Simulation summary

GW (G0W0 from PBE) run on B1 CdS finished: computed band gap Eg = 0.87 eV [observed: CdS (phase not stated): band gap 2.4 eV (direct, bulk)]
HSE06@PBE run on Al2SeS in P-6m2, on the lattice of Ga2SeS finished: computed minimum direct energy gap = 2.922 eV